Calculated properties

When Zr2TaTiSi8 (#8) is calculated with revPBE, the density of states within about 0.4 eV of the Fermi energy is 0.356 states/eV per atom.
When Pt3Sn (R-3m) is calculated with PBE, the density of states within about 0.4 eV of the Fermi energy is 0.309 states/eV per atom.
We ran PBEsol on Si6C5Ge (#8) and found that its density of states within about 0.4 eV of the Fermi energy is 0.104 states/eV per atom.
We ran LDA on a Hf-for-Zr substitution (site 4 of 4) in Zr2As3P (#6) (25% Hf substitution) and found that its density of states within about 0.4 eV of the Fermi energy is 0.187 states/eV per atom.
We ran r2SCAN on Y on a lattice site in La (lanthanum metal) (#139) (1 of 36 replaced) and found that its density of states within about 0.4 eV of the Fermi energy is 1.544 states/eV per atom.
We ran LDA on Hf3NbN4 (#221) and found that its density of states within about 0.4 eV of the Fermi energy is 0.395 states/eV per atom.
We ran RPBE on an Au-for-Al substitution in B2 ScAl (#221) (1 of 16 replaced) and found that its density of states within about 0.4 eV of the Fermi energy is 0.569 states/eV per atom.
When AuAg9In2 (#65) is calculated with rSCAN, the density of states within about 0.4 eV of the Fermi energy is 0.277 states/eV per atom.